| formula | theory | result |
|---|---|---|
| tetragonal MgF2 (101)/orthorhombic AlInN2 (110) [wurtzite (10-10)] interface | r²SCAN+rVV10 with HSE06 band edges | valence offset (film less substrate) -4.56 eV; conduction offset (film less substrate) 2.56 eV |
| Fddd TiSi2(111) on Fm-3m SrO(100) | r²SCAN+rVV10 | shortest distance across 1.73 Å; interface dipole 3.04 eV |